Simulation summary

- rhombohedral Ge5Sn3 (space group R3m): DFT (PBEsol) lattice parameter along the a axis 4.249 Å, lattice parameter c 41.74 Å
- tetragonal O8Si2SnZr (space group I-4m2): DFT (PBE) lattice parameter along the a axis 6.640 Å, lattice parameter c 6.064 Å, ρ 4.895 g/cm³, ⟨d_NN⟩ 1.727 Å, mean bond length at the Zr site for 8-fold coordination 2.207 Å
- monoclinic B3O6Sc (space group C2), point defect Mg_Sc, substituted fraction x = 1/4: DFT (PBE) lattice parameter along the a axis 6.179 Å, unit cell dimension b 5.976 Å, lattice parameter c 6.487 Å, average distance from the dopant site to its 6 nearest neighbors 2.235 Å, change in average atomic volume 0.421 %
- trigonal AuPtSn2 (space group P-3m1), point defect Al_Sn, substituted fraction x = 1/18: DFT (PBE) lattice parameter along the a axis 4.265 Å, lattice parameter c 5.580 Å, average distance from the dopant site to its 6 nearest neighbors 2.688 Å, change in average atomic volume -1.117 %
- trigonal N3Ti2Zr (space group P-3m1), point defect Ta_Zr, substituted fraction x = 1/4: DFT (r2SCAN) lattice parameter along the a axis 3.073 Å, lattice parameter c 7.532 Å, average distance from the dopant site to its 6 nearest neighbors 2.207 Å, change in average atomic volume -1.108 %
- rhombohedral LiNbO3 (space group R3m): DFT (PBEsol) lattice parameter along the a axis 5.507 Å, lattice parameter c 7.016 Å, ρ 3.997 g/cm³, ⟨d_NN⟩ 1.898 Å, mean bond length at the Li site for 3-fold coordination 2.018 Å; vs experiment: LiNbO3 (R3c): density 4.64 g/cm³ (298 K)
- Mo2S6W, two-dimensional (2D) nanosheet: DFT (PBEsol) lattice parameter along the a axis 5.443 Å, thickness d from the bottommost to the topmost atom 3.124 Å
- vacancy-ordered double perovskite Cs2I6Sn: DFT (PBE) lattice parameter along the a axis 12.04 Å, ρ 4.358 g/cm³, ⟨d_NN⟩ 3.210 Å, shortest interatomic distance d_min 2.910 Å; vs experiment: a = 11.628 Å (cubic, powder, 298 K, XRD Rietveld refinement)
- monoclinic C3NbTaTi (space group P2/m): DFT (PBE) lattice parameter along the a axis 5.430 Å, unit cell dimension b 3.141 Å, lattice parameter c 7.683 Å
- rhombohedral GeN8Si5 (space group R-3m), point defect Ga_Si (6-fold site), substituted fraction x = 1/10: DFT (PBE) lattice parameter along the a axis 5.591 Å, lattice parameter c 13.79 Å, average distance from the dopant site to its 6 nearest neighbors 2.018 Å, change in average atomic volume 2.130 %
- PbGe (space group F-43m), Bi substituting for Pb, 25% Bi: DFT (r2SCAN) lattice parameter along the a axis 6.408 Å, average distance from the dopant site to its 4 nearest neighbors 2.808 Å, change in average atomic volume 3.005 %
- rhombohedral SeSn2Te (space group R-3m): DFT (r2SCAN) lattice parameter along the a axis 4.382 Å, lattice parameter c 21.41 Å, ρ 6.211 g/cm³, ⟨d_NN⟩ 3.064 Å, shortest interatomic distance d_min 3.030 Å
- orthorhombic B2Mo5Si (space group Fmmm): DFT (PBEsol) lattice parameter along the a axis 8.483 Å, unit cell dimension b 8.491 Å, lattice parameter c 11.03 Å
- trigonal Al3GaIn2N6 (space group P3m1), point defect Se_N (site 6 of 6), substituted fraction x = 1/18: DFT (r2SCAN) lattice parameter along the a axis 3.304 Å, lattice parameter c 16.32 Å, average distance from the dopant site to its 4 nearest neighbors 2.477 Å, change in average atomic volume 5.158 %
- trigonal Ga3InSe4 (space group P3m1): PBE+D3(BJ) lattice parameter along the a axis 3.830 Å, lattice parameter c 16.18 Å
- rhombohedral AsGa2P (space group R3m): DFT (PBEsol) lattice parameter along the a axis 3.922 Å, lattice parameter c 38.45 Å
- t-HfO2, point defect Nb_Hf, substituted fraction x = 1/8: DFT (PBE) lattice parameter along the a axis 3.589 Å, lattice parameter c 5.204 Å, average distance from the dopant site to its 4 nearest neighbors 2.014 Å, change in average atomic volume -0.495 %
- cubic GeO3Pb (space group Pm-3m): DFT (PBEsol) lattice parameter along the a axis 3.842 Å
- rhombohedral AlGaIn3Sb5 (space group R3m), point defect Hf_In (site 2 of 3), substituted fraction x = 1/12: DFT (r2SCAN) lattice parameter along the a axis 4.526 Å, lattice parameter c 55.51 Å, average distance from the dopant site to its 4 nearest neighbors 2.789 Å, change in average atomic volume 0.158 %
- hexagonal Au3Sc (space group P63/mmc): DFT (r2SCAN) lattice parameter along the a axis 5.939 Å, lattice parameter c 4.751 Å
- monoclinic Ge2SeTe (space group Cm), -1% biaxial strain in the (010) plane ({11-20} of the parent hexagonal lattice): DFT (PBEsol) lattice parameter along the a axis 7.115 Å, unit cell dimension b 4.057 Å, lattice parameter c 6.908 Å
- Sc2O3 (space group R-3c): DFT (PBEsol) lattice parameter along the a axis 5.312 Å, lattice parameter c 14.13 Å
- trigonal AlAsGa3N3 (space group P3m1), point defect C_N (site 1 of 6), 5.56% C-doped: DFT (PBEsol) lattice parameter along the a axis 3.329 Å, lattice parameter c 22.66 Å, average distance from the dopant site to its 4 nearest neighbors 1.971 Å, change in average atomic volume -0.063 %
- NbPtS6Sn, two-dimensional (2D) nanosheet: DFT (PBEsol) lattice parameter along the a axis 3.488 Å, unit cell dimension b 17.99 Å, ⟨d_NN⟩ 2.418 Å, thickness d from the bottommost to the topmost atom 3.086 Å, mean bond length at the S site for 3-fold coordination 2.481 Å